hybrid DFT (HSE06) gives VFe2O5 (C2/c, monoclinic) a mean altermagnetic splitting in HSE06 of 0.239 eV.